{"formula": "CrFeO₃", "sg": "R3̄, rhombohedral", "xc": "PW91", "calculated E_LUMO − E_HOMO [eV]": 0.108}
{"formula": "CuPt-type In₀.₅Ga₀.₅As", "case": "neutral antisite As on the In sublattice (As(In)), 28-atom host supercell", "xc": "r²SCAN+D3(BJ)-ATM", "calculated E_LUMO − E_HOMO [eV]": 0.068}
{"formula": "Cu2HgSnS4", "sg": "I-42m", "case": "neutral Sn vacancy, 32-atom cell", "xc": "DFT (PBE)", "remark": "doubtful: the moment doesn't fit the electron count, so bands are partly filled on this k-mesh", "calculated E_LUMO − E_HOMO [eV]": 0.000}
{"formula": "BaPCl", "sg": "Cc, monoclinic", "case": "substitutional S on the Cl site (S(Cl)), 25% S-doped, at a (001) biaxial strain of -3% (ordered structure's axes)", "xc": "DFT (PBE)", "calculated E_LUMO − E_HOMO [eV]": 0.000}